Simulation summary

A Si atom (bonded to 4 O at 1.59 to 1.63 Å; 6.2 Å into the amorphous SiO2 from the interface) in a stack of amorphous SiO2 on an amorphous InGaZnO4 substrate (structural model 2) was studied in HSE06 (remark: one small model of the interface), where its silicon partial atomic charge (IAO scheme, ground state) equals 1.84 e.

Within B2GP-PLYP-D3(BJ)//ωB97X-D3(BJ), the gas-phase dissociative ionization e⁻ + InCpCl2 → InCl2⁺ + Cp + 2 e⁻ (remark: not checked against measurements) is found to have a minimum energy thermochemically required for the reaction at 0 K of 10.44 eV.

An O atom (bonded to 1 In and 3 Zn at 1.92 to 2.27 Å) in amorphous mixed oxide of indium, gallium and zinc in the atomic proportions 2:1:3 (defect-free, quenched sample 1) was studied in r²SCAN with semicore states (remark: such values missed their lab check; a learned potential made the glass), where its ¹⁷O C_Q equals -1.57 MHz.

the reaction Al(iPr-amd)(CH3)2* → Al(CH3)2* + iPr-amd* on Al/Ni-terminated NiAl(110) (iPr-amd: N,N'-diisopropylacetamidinate) was studied in RPBE//rev-vdW-DF2, where its TS energy vs. gas-phase reactant equals 1.47 eV.